DFT results

Fe₃Co₂Mn (P4/mmm) / PET-OMat-S (machine-learned potential) / bulk modulus K: 193 GPa
K₂HfCl₆ (Fm3̄m) / PBE / bulk modulus K: 12 GPa
GeSi₇ (P4̄m2) / GFN1-xTB (tight binding) / bulk modulus K: 83 GPa
AuInSe2 (P3m1) / SevenNet-l3i5 (machine-learned potential) / bulk modulus K: 35 GPa